Calculated properties

rev-vdW-DF2 gives the reaction HfHCp(NH)Cl* → HfH(NH)Cl* + (Cp)* on Hf/N-terminated HfN(100) (remark: a much lower path may exist) a length of the breaking Hf-C bond in the transition state of 3.06 Å, an imaginary frequency of the transition state (magnitude, rigid slab) of 46 cm⁻¹, a Bader charge on the adsorbate in the transition state (net) of -1.11 e and a ZPE(TS) − ZPE(reactant state) of -0.07 eV.